First-principles data

At the r2SCAN+D3(BJ) level, S-site Te (TeS) (site 7 of 8) in HfNbSn2S8 [P3m1, no. 156] (1/24 substitution) (remark: doubtful: the cells may differ in a second way, such as a distortion that only some of them made, so their differences needn't come from the stated change) shows a substitution energy of 1.14 eV. According to PBEsol, Ge-site Sb (SbGe) in half-Heusler ZrNiGe (1/8 substitution) has a substitution energy of 0.39 eV.